| Compound | Case | Method | Largest O–Hf–O bond angle [°] |
|---|---|---|---|
| gaseous HfF(OH)3⁺ | doublet, cation of: fluorotrihydroxohafnium | ωB97X-D3(BJ) | 118 |
| gaseous HfCl(OH)3⁺ | doublet, cation of: chlorotrihydroxohafnium | ωB97X-D3(BJ) | 117 |